DFT results

Calculations on orthorhombic FrTl₂F₇ (Cmmm) with r2SCAN shifted to the HSE06 gap yield a n_∞ of 1.64, an ε_inf of 2.69, a n(589 nm) of 1.67, an optical birefringence (λ → ∞) of 0.025, a birefringence at 589 nm of 0.028 and a ν_d of 33.
With r2SCAN+U+rVV10 shifted to the HSE06 gap, we obtain for monoclinic C₄H₈N₂NiO₆ (P2₁/c) a n_∞ of 1.57, an ε_inf of 2.46, a n(589 nm) of 1.58, an optical birefringence (λ → ∞) of 0.102, a birefringence at 589 nm of 0.107 and a ν_d of 47.